LDA gives CdGeO3 (space group R-3c) an average electron effective mass of 0.18 m_0. PBEsol gives Cr1 Rh2 (space group I41/amd) a c13 of 169.5 GPa, a c33 of 388.3 GPa, a c44 of 195.8 GPa, a max. atomic spin moment ms of 1.597 Bohr magnetons, a Hill-averaged Poisson ratio of 0.239 and a polycrystalline longitudinal elastic wave velocity vl of 6.508 km/s. PET-OMAD-S (machine-learned potential) gives a neutral Ge-on-Sn antisite in SnGe6 (space group P-1) (28-atom cell, Ge-rich) a formation energy E_f of 0.1 eV. r²SCAN predicts that the Au_Co defect (site 5 of 5) in Co14 Ir1 Ni1 (space group P4/mmm) (site fraction 1/28) has a ΔE_sub of 1.0 eV. r²SCAN+rVV10 gives Ir2 Ni1 Si3 Ti3 (space group P-62m) an atomic volume of 14 Å3/atom. PBEsol gives the (001) surface of monoclinic cobalt metagermanate (4.9 Å slab) a specific surface energy of 1.0 J/m². HSE06 predicts that Mo1 S7 Se1 W3 (space group Pm) has a theoretical widest band gap in the vicinity of the Fermi level of 1.313 eV and a theoretical E_gap (HOMO-LUMO) of 1.313 eV. r²SCAN gives the (010) surface of Ga2 Ni2 Sr1 (space group Fddd) (7.8 Å slab) a specific surface energy of 1.1 J/m². r²SCAN predicts that Ba1 Se3 Si1 (space group C2/m) has a length of lattice vector a of 11.44 Å, a unit cell dimension b of 9.455 Å and a cell length c of 5.402 Å. r²SCAN predicts that the Zn_In defect (site 4 of 7) in In7 P2 Sb5 (space group Cm) (site fraction 1/21) has a length of lattice vector a of 7.754 Å, a unit cell dimension b of 4.472 Å, a cell length c of 25.92 Å, a ⟨d⟩ from the doped site to its 4 NNs of 2.623 Å and a relative variation of the volume per atom of -1.456 %. PBEsol gives Ba3SrRh2H10 (space group Pmm2) (remark: doubtful) a hole effective mass (harmonic mean over directions) of 1.767 m_0. PBEsol predicts that the Ta_Re defect in Ba2 Ca1 O6 Re1 (space group I4/m) (site fraction 1/4) (remark: doubtful) has a ΔE_sub of -4.7 eV. PBEsol+U gives Mg3 Ni1 O4 (space group Cmmm) a theoretical E_gap of 3.4 eV. vdW-DF2 gives Mo2 Pd2 Ti1 V1 (space group Imma) (remark: doubtful: it includes the strain energy of another functional's geometry) a mixing enthalpy with respect to P4/nmm VMoPd and P4/nmm TiMoPd of -9.925 meV atom⁻¹. HSE06+D3 gives Cl6 Hg1 Pt1 (space group C2/m) a theoretical minimum direct band gap of 2.583 eV. HSE06+D3(BJ) gives Pt1 S8 Sn3 (space group R-3m) a theoretical widest band gap in the vicinity of the Fermi level of 1.841 eV and a theoretical E_gap (HOMO-LUMO) of 1.841 eV. AM05 gives a neutral W vacancy (site 3 of 3) in W3Mo (space group C2/m) (32-atom cell) an average DOS within approximately ±0.4 eV of the Fermi level of 0.526 states/eV per atom. LDA gives Ti5Te (space group Cmmm) (remark: doubtful: it includes the strain energy of another functional's geometry) a ΔEf of -0.2 eV atom⁻¹. HSE06 predicts that the (11-20) surface of BaBePH (space group P3m1) (17.9 Å film) has a theoretical minimum direct band gap of 2.430 eV. PBEsol gives the Hg_In defect (site 2 of 3) in Fe1 In8 Y2 (space group Cmmm) (site fraction 1/24) (remark: doubtful) an average DOS within approximately ±0.4 eV of the Fermi level of 0.519 states/eV per atom, an electron spin polarization in an energy window around EF of -9.58 % and a max. atomic spin moment ms of 1.627 Bohr magnetons. PBEsol gives the (0001) surface of Fe6 Ge4 Sc1 (space group R-3m) (13.1 Å slab) (remark: not the ground state) a magnetic moment per atom of 1.0 μB per atom. HSE06 predicts that the (010) surface of Hg2 S3 Se1 Zn2 (space group Cm) (8.0 Å slab) has an electron affinity χ of 4.1 eV. HSE06 predicts that the (100) surface of Mg1 O6 Rh1 Sr2 (space group I4/m) (8.3 Å slab) (remark: not the ground state; doubtful: it includes the strain energy of another functional's geometry) has a specific surface energy of 1.1 J/m². PET-OMat-S (machine-learned potential) predicts that the Al_Si defect (next to 1 Si and 3 Sn) in Si2 Sn3 (space group Cm) (site fraction 1/12) has a ΔE_sub of -0.1 eV. r²SCAN predicts that the Au_Rh defect in Al1 Rh1 Y4 (space group F-43m) (site fraction 1/4) has a length of lattice vector a of 13.58 Å, a ⟨d⟩ from the doped site to its 6 NNs of 2.914 Å and a relative variation of the volume per atom of 1.336 %. r²SCAN predicts that the (110) surface of CuAl4 (space group I4/mmm) (8.0 Å film) (remark: doubtful) has an average DOS within approximately ±0.2 eV of the Fermi level of 0.324 states/eV per atom. MACE-MPA-0 (machine-learned potential) gives Bi1 O8 Sc2 W1 (space group Cmmm) a lowest zone-center optical phonon frequency (negative if imaginary) of 51.58 1/cm. r²SCAN gives the V_O^0 defect (site 2 of 3) in Fe2 K2 O5 Rb4 (space group Cm) (26-atom simulation cell) a max. atomic spin moment ms of 3.248 Bohr magnetons. PBEsol gives As4 Te3 (space group C2/m) an atomic volume of 25 Å3/atom. r²SCAN predicts that the Ge_O defect (site 3 of 3) in barium metaniobate (space group Pbam) (8.33% Ge-doped) has an average distance from the dopant atom to the nearest neighboring atom of 1.942 Å and a relative variation of the volume per atom of 6.416 %. PET-MAD-S 1.6+D3(BJ) (machine-learned potential) predicts that gallium tantalate (space group C2/m) has an atomic volume of 12 Å3/atom. LDA gives the V_Al^0 defect (14-fold site) in Al3 Fe2 Pt1 (space group P4/mmm) (24-atom simulation cell) an average DOS within approximately ±0.4 eV of the Fermi level of 0.752 states/eV per atom, an electron spin polarization in an energy window around EF of -24.83 % and a max. atomic spin moment ms of 1.376 Bohr magnetons.